{"compound": "amorphous InGaZnO4 of low density (5.53 g/cm³)", "system": "O atom (bonded to 1 In and 2 Ga; 3.88 Å from the defect) at interstitial H (charge -1; as a hydroxyl; nearest metals In at 2.6 Å, In at 2.7 Å, In at 2.9 Å, Ga at 3.1 Å and In at 3.3 Å)", "method": "DFT-r2SCAN", "remark": "such values missed their lab check; a learned potential made the glass; metals trap two of the electrons, and in HSE06 such forms are almost never as stable as charge +1", "quadrupole coupling C_Q of ¹⁷O [MHz]": 5.06, "field-gradient asymmetry η": 0.82}